{"formula": "C (carbon)", "sg": "Fd-3m", "case": "Be at a substitutional site neighboring a vacancy, charge -3, spin 1/2, about Cs symmetry, nucleus: C with 4 C at 1.54 to 1.56 Å, 2.48 Å from the atom with the most spin, mean of 2 alike", "xc": "r2SCAN on HSE06 geometries", "remark": "in a test radical the isotropic part was over 25% off the all-electron value", "¹³C Fermi contact term a [MHz]": 19.2, "anisotropic ¹³C HFC A_aniso (A∥ = A_iso + 2A_aniso) [MHz]": 2.39}